First-principles data

Tl2SnF2BrCl3 [C2] was studied in SevenNet-0 (machine-learned potential) (remark: doubtful: it includes the strain energy of another functional's geometry), where its ΔE_mix vs. C2/m Tl2SnF2Cl4 and C2/m Tl2SnF2Br4 equals -0.936 meV/atom.
Within DFT (LDA), SnTl2F2Br2Cl2 [C2/m] (remark: doubtful: it includes the strain energy of another functional's geometry) is found to have a ΔE_mix vs. C2/m Tl2SnF2Cl4 and C2/m Tl2SnF2Br4 of -2.190 meV/atom.